First-principles data

ordered Hf0.5Zr0.5O2 [Pc, No. 7], Rh_Hf defect, total magnetic moment 1 μB for q = -2 and 0 μB for q = -3, metastable configuration at q = -3
functional: HSE06 hybrid DFT
remark: a lower electronic state was found; one vibration describes it poorly; the host also self-traps holes; such values missed their lab check
emission width at 0 K (hole capture at charge -3): 0.49 eV

cubic TiRu [Pm-3m, No. 221], chromium diffusion via vacancies, on the Ti sublattice, in a pair with one Ti vacancy
functional: r2SCAN meta-GGA
remark: this method missed its lab check; an upper bound
activation energy of diffusion at a fixed vacancy concentration: 2.60 eV

β-Si3N4 [P63/m], C on Si's site next to Ge on Si's site, charge +1, spin 1/2, about C1 symmetry, nucleus: Si with 4 N at 1.72 to 1.74 Å, 3.34 Å from the atom with the most spin
functional: DD-PBE0 on HSE06 geometries
remark: the isotropic part lacks core polarization
isotropic ²⁹Si hyperfine coupling a: 3.40 MHz
axial ²⁹Si hyperfine coupling b (A∥ = a + 2b): -0.61 MHz

(CH3)3CNH2(ads) → CH3C(CH2)(CH3)NH2(ads) + H(ads) on Ir(111) at a Cl precoverage of 6.8 nm⁻², 1.03 nm² surface supercell
functional: harmonic transition-state theory on rev-vdW-DF2
remark: this method missed its lab check on clean surfaces' barriers; any barrier to entering the layer is left out; may be too fast, as any rise to the separated fragments isn't counted
log10 of the reaction probability per collision from the gas (300 °C, if the layer doesn't block it): 0.0

gas-phase insertion Ti(N(CH3)2)2Cl2 + SiF2 → Ti(N(CH3)2)2(SiClF2)Cl
functional: PW6B95-D3(BJ)//ωB97X-D3(BJ)
remark: the same calculation in ωB97M-V missed its lab check on transition metals' reaction enthalpies
reaction enthalpy at 298 K: -76.2 kJ/mol

trigonal Al3Cu2 [P-3m1, No. 164], random substitution of aluminum by copper, Al-site fraction 10%, overall site fraction 6.0/100
functional: DFT (PBEsol)
density: 5.10 g/cm³
volume change from the perfect crystal with as many sites (uncertain by 0.5 points or more): -1.9 %

reaction Si3H8* → SiH3SiH2SiH2* + H* on Si-terminated MnP-type RhSi(011) (axes b < a < c) precovered with 4.4 PF3 per nm², 1.58 nm² surface supercell
functional: r²SCAN+rVV10//rev-vdW-DF2
remark: not checked against measurements; it may split as it lands
reaction energy (each species adsorbed separately): -0.73 eV

monoclinic Al7BN8 [Cm, No. 8], Mo_i defect, ordered compound, μi set to the pure elements
functional: HSE06 hybrid DFT
remark: a lower state may be missing; a hybrid suits this metal reservoir poorly; not checked against measurements
formation energy with Fermi level at valence band top (charge 0): 4.28 eV
formation energy with Fermi level at valence band top (charge -1): 8.37 eV
formation energy with Fermi level at valence band top (charge -2): 12.88 eV
formation energy with Fermi level at valence band top (charge -3): 17.70 eV

lutetium-doped ZrO2 in the polar Pca2_1 phase, Lu on 6.25% of cation sites with compensating V_O on 1.56% of O sites, biaxially strained (+2%) (111) film, single Zr30Lu2O63 SQS, coherent polarization reversal, O-crossing path through Pbcm (cation planes traversed)
functional: DFT (PBEsol)
remark: not checked against measurements
switching barrier: 152.1 meV per formula unit
energy of the reversed state relative to the start, with the dopants left in place: -3.5 meV per formula unit
spontaneous polarization (half the charge switched along c): 69.9 μC/cm²

amorphous oxide with a metal composition of In:Ga:Zn = 1:1:2, O atom (bonded to 2 Ga and 1 Zn at 1.81 to 1.92 Å), undefected host, quenched structure no. 8
functional: r²SCAN with semicore states
remark: such values missed their lab check; a learned potential made the glass
quadrupole coupling C_Q of ¹⁷O: 3.57 MHz

α-cristobalite SiO2(101) with 4.9 single silanols per nm², band of the antisymmetric C-H stretch of CH3 bonded to O (6 modes per cell) at the reacting site before the step O-Hf(OMe)3* + H2S → O-Hf(OMe)2(SH)* + MeOH (earlier: Hf(OMe)4 monomer binds at O-H and loses OMe as MeOH), 1.6 nm² cell
functional: DFT (PBEsol)
mean length of the stretching bonds: 1.106 Å

α-Al2O3, Mo_Al defect, charge -1, spin 1, about C3 symmetry, nucleus: Al with 6 O at 1.80 to 1.99 Å, 3.49 Å from the atom with the most spin, mean of 3 alike
functional: DD-PBE0 on HSE06 geometries
remark: the isotropic part lacks core polarization
isotropic ²⁷Al hyperfine coupling a: 8.08 MHz
axial ²⁷Al hyperfine coupling b (A∥ = a + 2b): 0.73 MHz

MoOBr4(ads) on Mo5Si3(110) with Si termination
functional: optB88-vdW//rev-vdW-DF2
remark: the same calculation in rev-vdW-DF2 missed its lab check on binding energies
harmonic free energy of adsorption at 10 Pa (200 °C): -2.29 eV
harmonic free energy of adsorption at 10 Pa (300 °C): -1.99 eV
harmonic free energy of adsorption at 10 Pa (400 °C): -1.70 eV

Ruddlesden-Popper-type Sr4Ti3O10 with barium substituting for 4 of the strontium atoms in 2 formula units, lowest arrangement found, stress-free, space group Fmm2, the ideal Ruddlesden-Popper cell's axes a ≤ b, single domain at 0 K and fixed strain
functional: r²SCAN+rVV10 with PBEsol's Born charges and ε∞
remark: this method missed its lab check; functionals disagree on whether it's polar; seems to include a switch that may be irreversible; the cell is polar, so this may be a frozen ferroelectric's response
permittivity between fields of ±1 MV/cm (along b): 202
polarization induced by 1 MV/cm (along b, in the stiffer sense): 8.12 μC/cm²
energy density stored at 1 MV/cm (along b, in the stiffer sense): 3.40 J/cm³
polarization induced by 1 MV/cm (along b, in the softer sense): 27.46 μC/cm²
energy density stored at 1 MV/cm (along b, in the softer sense): 3.55 J/cm³

a free-standing (01-11) film of 6 cation layers cut from hexagonal (P-3m1) La2O3, indexed on a 3.9 × 3.9 × 6.1 Å cell, 2×1 cell, with 3 HF taken up on each face per 55 Å² cell
functional: one-shot HSE06 on r²SCAN+rVV10 orbitals and geometries
remark: not checked against measurements; sensitive to the arrangement of H; the k-mesh can miss a band edge
ionisation energy (mean of both faces): 6.43 eV
electron affinity (mean of both faces): 0.95 eV
computed band gap (counting any surface states): 5.48 eV

hcp Hf (10-16)[1-210] symmetric tilt grain boundary
functional: RPBE
remark: not checked against measurements
work of separation: 2.64 J/m²